Computed values

When FeIr10B3 (Fm-3m) is calculated with DFT-r2SCAN, the largest atomic magnetic moment is 3.55 μB, the J$_{s}$ is 0.21 T, the modulus of the electron spin polarization P(E$_{F}$) is 14 % and the E(lowest non-FM order) − E(FM) is 26.9 meV per magnetic atom.
When the (001) facet of zirconium niobium carbide (Zr$_{2}$Nb$_{2}$C$_{3}$) (C2/m) is calculated with DFT-r2SCAN, the specific surface energy is 2.32 J m-2.
We ran DFT-r2SCAN on calcium hafnium oxide (Ca$_{3}$Hf$_{2}$O$_{7}$) (Cmcm) and found that its formation energy is -3.53 eV per atom.
We ran DFT-PBEsol on D022-MgAl$_{3}$ and found that its cell volume per atom is 17.5 A^3/atom.
We ran PBEsol+DMFT at 600 K with a fixed double counting on antiperovskite Ti$_{3}$InC (double counting: fixed, bands: pbesol, kelvin: 600) and found that its DMFT magnetic-ion character of the band-edge states (lesser of the two edge values, 0 if there is no gap or a broad band defines it) is 0.00 %.
We ran r2SCAN+rVV10 on wurtz-stannite Ag$_{2}$CdSiS$_{4}$ and found that its modulus of elasticity in shear is 15 GPa and its Young's modulus (Y) is 42 GPa.
When MoBrCl$_{3}$ (C2/m) is calculated with DFT-HSE06, the calculated E$_{g}$^dir is 0.86 eV.
We ran r2SCAN+rVV10 on NH4AlF4 (P42/mbc) and found that its bulk modulus is 61 GPa.